Calculated properties

Within r²SCAN-L, BeMgCd$_{2}$Se$_{4}$ [P$\bar{4}$2m, #111] is found to have an energy of formation of -0.88 eV/atom.